Simulation summary

Ge1 O8 Y4 (C2/m, #12) / MACE-MPA-0 (machine-learned potential) / bulk modulus 128 GPa